Computed values

Crystal, Symmetry, Case, Theory, Result
Ag₂LiSi, Fm3̄m, on the lattice of LiCu2Si, r²SCAN+rVV10, density of states within about 0.2 eV of the Fermi level 0.183 states/eV per atom; mean Fermi velocity 12.99 10⁵ m/s
Heusler AlCo₂Ta, -, -0.75% biaxial strain in the (001) plane, SevenNet-0 (machine-learned potential), volume 13.2 Å³/atom